First-principles data

| Formula | Case | Method | Remark | Result |
|---|---|---|---|---|
| rock-salt NZr | vacancy-assisted diffusion of substitutional Ti on Zr sites | r²SCAN | The lowest form has the vacancy as far from the guest as the definition allows, so they may repel, and be kept together only by the definition | energy barrier for three-dimensional migration 3.95 eV; energy of the highest saddle point for an impurity jump 3.43 eV |
| bixbyite O3Y2 | La_i migration, 3+ charge state | r²SCAN | - | energy barrier for three-dimensional migration 1.96 eV |
| ordered ferroelectric HfO4Zr | Ag_i migration, 2+ charge state, unpaired electrons: 1 | HSE | r2SCAN's value in the smaller cell, where this and the later corrections are taken, differs from the larger cell's by 0.26 eV; this method missed its lab check | Em along [1 0 0] 1.47 eV |
| BN | Zr migration by the interstitial mechanism, zinc-blende, charge +2 | HSE | this method missed its lab check | migration barrier in all three dimensions 3.70 eV |